4H-SiC (P63mc), interstitial Ti, 4H polytype, charge 0, spin 1, about Cs symmetry, nucleus: Si with 4 C at 1.80 to 1.98 Å and 1 Ti at 2.20 Å, 2.2 Å from the atom with the most spin | DFT-HSE06 (remark: the ground state is unsure; the isotropic part lacks core polarization) | eigenvalue of A(²⁹Si) closest to zero 12.7 MHz | median-magnitude eigenvalue of A(²⁹Si) 15.0 MHz | ²⁹Si principal hyperfine coupling constant of largest magnitude 15.8 MHz
elemental silicon, interstitial Ru (Ru_i), charge +1, spin 1/2, about D2d symmetry, nucleus: Si with 4 Si at 2.35 to 2.36 Å, 4.53 Å from the atom with the most spin, mean of 4 alike | DFT-HSE06 (remark: the isotropic part lacks core polarization) | eigenvalue of A(²⁹Si) closest to zero -16.4 MHz | median-magnitude eigenvalue of A(²⁹Si) -17.0 MHz | ²⁹Si principal hyperfine coupling constant of largest magnitude -23.4 MHz
low quartz (silicon(IV) oxide), O vacancy (VO), charge +1, spin 1/2, about C1 symmetry, nucleus: Si with 4 O at 1.58 to 1.82 Å, part of the defect, 4.45 Å from the atom with the most spin | DFT-HSE06 (remark: this charge is never the stable one; the isotropic part lacks core polarization) | eigenvalue of A(²⁹Si) closest to zero 0.38 MHz | median-magnitude eigenvalue of A(²⁹Si) 0.39 MHz | ²⁹Si principal hyperfine coupling constant of largest magnitude -0.44 MHz
β-trisilicon tetranitride, Cr replacing Si (CrSi), charge -2, spin 2, about Cs symmetry, nucleus: Si with 4 N at 1.64 to 1.76 Å, 3.08 Å from the atom with the most spin, mean of 2 alike | DFT-HSE06 (remark: the isotropic part lacks core polarization) | eigenvalue of A(²⁹Si) closest to zero -6.46 MHz | median-magnitude eigenvalue of A(²⁹Si) -7.11 MHz | ²⁹Si principal hyperfine coupling constant of largest magnitude -8.31 MHz